DFT results

Within MS1, a neutral Mg-on-Au antisite in CaMg4Au2 (space group P42/mnm) (28-atom cell, from the pure elements) (remark: doubtful: it includes the strain energy of another functional's geometry) is found to have a formation enthalpy of 2.42 eV.
A neutral Ca-on-Ga antisite (4-fold site) in CaAuZnGa2 (space group Imm2) (25-atom cell, from the pure elements) was studied in PBEsol, where its formation enthalpy equals 0.77 eV.
Within PET-OMat-S (machine-learned potential), a neutral missing Te atom (VTe) in Y4As3Te (space group Pmmm) (pure-element reservoirs, 32-atom supercell) is found to have a formation enthalpy of 3.26 eV.
Within HSE06, a neutral missing Sn atom (VSn) (next to 2 C) in Sn2Ge5C (space group Pm) (pure-element reservoirs, 32-atom supercell) (remark: doubtful: it includes the strain energy of another functional's geometry) is found to have a formation enthalpy of 1.98 eV.
A neutral Se-on-Hg antisite (SeHg) (site 3 of 3) in Cd2Hg3ZnSe6 (space group P3m1) (pure-element reservoirs, 36-atom supercell) was studied in HSE06 (remark: doubtful: it includes the strain energy of another functional's geometry), where its formation enthalpy equals 2.09 eV.
Within HSE06+D3(BJ), a neutral missing Sb atom (VSb) (site 1 of 6) in BiInSb6Te12 (space group P1) (pure-element reservoirs, 40-atom supercell) (remark: doubtful: it includes the strain energy of another functional's geometry) is found to have a formation enthalpy of 2.52 eV.
A neutral missing Pt atom (VPt) (9-fold site) in Ca3Pt4Si2 (space group C2/m) (pure-element reservoirs, 27-atom supercell) was studied in MACE-MPA-0 (machine-learned potential) (remark: doubtful: it relaxed to a cell whose proportions differ from the given one's by over 8%), where its formation enthalpy equals 1.91 eV.
Within PBEsol, a neutral S interstitial in Hg3Zn5SSe7 (space group Pm) (32-atom cell, from the pure elements) is found to have a formation enthalpy of 1.41 eV.
A neutral Ge-on-Nb antisite in Nb2Mn3Ge (space group R-3m) (24-atom cell, from the pure elements) was studied in LDA (remark: doubtful: it includes the strain energy of another functional's geometry), where its formation enthalpy equals 1.28 eV.
A neutral missing O atom (VO) in CoGaB2O6 (space group R-3) (pure-element reservoirs, 40-atom supercell) was studied in HSE06 (remark: doubtful: it includes the strain energy of another functional's geometry), where its formation enthalpy equals 3.41 eV.
Neutral interstitial N (N_i) in Sc2GaAl2N5 (space group Imm2) (pure-element reservoirs, 50-atom supercell) was studied in PET-OMat-S (machine-learned potential) (remark: doubtful), where its formation enthalpy equals 1.99 eV.
Within r2SCAN, a neutral missing Zn atom (VZn) in CaZn2P2 (space group P-3m1) (pure-element reservoirs, 30-atom supercell) is found to have a formation enthalpy of 2.47 eV.